Simulation summary

According to PET-OMat-S (machine-learned potential), delta′-Ti2N [I41/amd] (+3% biaxial strain in the (001) plane, other dimensions held) has a strain energy per atom of 31.70 meV atom⁻¹ and a direction-averaged in-plane stress σip (positive for tension) of 12.09 GPa.

At the rSCAN level, Ti2N2O [Cmc21] (-3% biaxial strain in the (100) plane, other dimensions held) shows a mh* (harmonic average over directions) of 2.484 m_0, a strain energy per atom of 12.45 meV atom⁻¹ and a direction-averaged in-plane stress σip (positive for tension) of -3.426 GPa.

At the SCAN level, YBaCuCrO5 [P4mm] shows a calculated energy gap of 0.00 eV.

According to LDA, rutile TiO2 [P42/mnm] (-0.5% biaxial strain in the (001) plane) has a strain energy per atom of 0.611 meV atom⁻¹ and a direction-averaged in-plane stress σip (positive for tension) of -2.057 GPa.

According to MACE-MPA-0 (machine-learned potential), Pt5S7Se3 [P3m1] (ordered P3m1 structure with 10% unlike-atom pairs) (remark: doubtful: it includes the strain energy of another functional's geometry) has a formation energy of -0.32 eV per atom.

According to SevenNet-l3i5 (machine-learned potential), a 2D slab of AuBr (remark: doubtful: it relaxed to a cell whose proportions differ from the given one's by over 8%) has a wavenumber of the lowest-lying optical phonon at the Brillouin zone centre (negative if imaginary) of 29.57 cm-1.

According to WC, RbNaCO3 [P3m1] (uniaxial ε_[0001] = -1.5%, ε⊥ = 0) has a calculated energy gap of 3.18 eV.

According to PBEsol, WB4 [Immm] (remark: without LO-TO splitting) has a maximum zone-center phonon frequency (no LO-TO splitting) of 865 cm-1.